KBaVS$_4$ (P2$_1$/m)
functional: r²SCAN+rVV10
electron band mass: 2.10 m₀

Sc$_4$MgRh$_5$ (P4/mmm)
functional: DFT (r2SCAN)
real part of the dielectric constant at a wavelength of 633 nm: -6.7
imaginary part of the dielectric function at 633 nm: 11

ZrAg2Zn (P4mm)
functional: DFT (r2SCAN)
avg. Bader charge (Zr): 1.14 e
avg. Bader charge (Ag): -0.39 e
avg. Bader charge (Zn): -0.36 e

Pt$_3$AuZn$_8$ (I4/mmm)
functional: DFT (r2SCAN)
real part of the dielectric constant at a wavelength of 633 nm: -21
imaginary part of the dielectric function at 633 nm: 14

EuNpP$_2$ (R$\bar{3}$m)
functional: DFT (r2SCAN)
(ρλ)_max (worst transport axis): 48.7 ×10⁻¹⁶ Ω m²
transport spin polarisation: 100 %

Sr$_3$GaRhO$_6$ (R$\bar{3}$c)
functional: DFT (r2SCAN)
ΔE(VB1–VB2): 0.00 eV

Li$_2$PmYS$_4$ (P2/m)
functional: DFT (r2SCAN)
electron DOS effective mass: 0.82 m₀
CB effective density of states at 300 K: 1.9e+19 cm^-3
energy of the next conduction band above the lowest one: 0.05 eV
valence-band hole effective mass: 0.98 m₀
hole DOS mass m$_{dh}$: 2.5 m₀
effective DOS N$_v$ (T = 300 K): 9.8e+19 cm^-3

Zr5GaSb3 (P63/mcm)
functional: DFT (r2SCAN)
ΔE$_f$: -0.87 eV/atom